{"compound": "Zr4S5Se2Te", "space_group": "P3m1", "method": "r2SCAN+D3(BJ)", "density [g/cm³]": 4.622, "mean distance to the nearest neighbour [Å]": 2.640, "lattice constant a [Å]": 3.633, "lattice constant c [Å]": 25.49, "mean distance from the Zr site to its 6 nearest neighbours [Å]": 2.657}
{"compound": "VSnSe3Te", "space_group": "Pm", "method": "r2SCAN+D3(BJ)", "density [g/cm³]": 5.907, "mean distance to the nearest neighbour [Å]": 2.590, "lattice constant a [Å]": 6.236, "lattice constant b [Å]": 3.532, "lattice constant c [Å]": 6.820, "β of the conventional cell [°]": 91.39}
{"compound": "Al2Co5", "space_group": "R-3m", "method": "DFT-PBEsol", "density [g/cm³]": 7.456, "mean distance to the nearest neighbour [Å]": 2.411, "lattice constant a [Å]": 3.943, "lattice constant c [Å]": 17.30, "mean distance from the Co site to its first shell of neighbours [Å]": 2.549}
{"compound": "MnO", "space_group": "R3m", "method": "DFT-r2SCAN", "remark": "not the ground state", "density [g/cm³]": 4.330, "mean distance to the nearest neighbour [Å]": 2.065, "lattice constant a [Å]": 3.408, "lattice constant c [Å]": 24.34, "mean distance from the Mn site to its 4 nearest neighbours [Å]": 2.068, "experiment": "MnO (Fm-3m): density = 5.39 g/cm³ (single crystal, 298 K)"}
{"compound": "Au4ScAs2", "space_group": "P42/mnm", "method": "DFT-r2SCAN", "density [g/cm³]": 12.14, "mean distance to the nearest neighbour [Å]": 2.713, "lattice constant a [Å]": 8.185, "lattice constant c [Å]": 4.012, "mean distance from the Au site to its 9 nearest neighbours [Å]": 2.852}
{"compound": "CdSrRb2P2", "space_group": "P-4m2", "method": "DFT-HSE06", "density [g/cm³]": 3.778, "mean distance to the nearest neighbour [Å]": 3.108, "lattice constant a [Å]": 4.875, "lattice constant c [Å]": 8.007, "mean distance from the P site to its 4 nearest neighbours [Å]": 2.900}
{"compound": "K8AgAuBr6", "space_group": "Immm", "method": "DFT-HSE06", "density [g/cm³]": 2.968, "mean distance to the nearest neighbour [Å]": 3.342, "lattice constant a [Å]": 9.499, "lattice constant b [Å]": 9.575, "lattice constant c [Å]": 13.50, "mean distance from the K site to its 6 nearest neighbours [Å]": 3.373}
{"compound": "Al3Ni4MgCa2", "space_group": "P-4m2", "method": "DFT-r2SCAN", "density [g/cm³]": 4.056, "mean distance to the nearest neighbour [Å]": 2.554, "lattice constant a [Å]": 4.200, "lattice constant c [Å]": 9.752, "mean distance from the Ni site to its first shell of neighbours [Å]": 2.436}